{"compound": "rhombohedral Co-Ag-Cu compound Co2Ag2Cu3", "space_group": "R3m", "system": "at 6 GPa", "method": "GGA-PBEsol", "magnetic moment per atom [μB per atom]": 0.45}
{"compound": "triclinic C8H6CrO4", "space_group": "P-1", "method": "HSE", "computed minimum direct band gap [eV]": 4.146}
{"compound": "tetragonal SNF", "space_group": "P-42_1c", "system": "at 3 GPa", "method": "rev-vdW-DF2", "median of the energy distribution of optical transitions [eV]": 7.680}
{"compound": "ScHfNO2", "space_group": "I212121", "system": "+2% biaxial strain in the (001) plane", "method": "MACE-MPA-0 (machine-learned potential)", "strain energy [meV atom⁻¹]": 11.91, "⟨σ_∥⟩ (tension positive) [GPa]": 7.567}
{"compound": "tetragonal UNiP2 (uranium nickel phosphide)", "space_group": "P4/nmm", "system": "(001) in-plane biaxial strain of +0.5%", "method": "GGA-PBEsol", "lattice strain perpendicular to the (001) planes [%]": -0.630}
{"compound": "orthorhombic C8H4Cr2S8P2", "space_group": "Cmce", "method": "r2SCAN+rVV10", "calculated density [g/cc]": 1.784, "average nearest-neighbor distance [Å]": 1.538, "lattice parameter along the a axis [Å]": 13.99, "lattice parameter b [Å]": 12.58, "cell parameter along the c axis [Å]": 11.06, "mean radius of the first coordination shell around the sulfur site [Å]": 1.549}
{"compound": "Co4PdPt3", "space_group": "P-6m2", "method": "GGA-PBEsol", "magnetic moment per atom [μB per atom]": 1.10}
{"compound": "α-CO", "system": "at 1.5 GPa", "method": "DD-RSH-CAM", "computed minimum direct band gap [eV]": 11.87}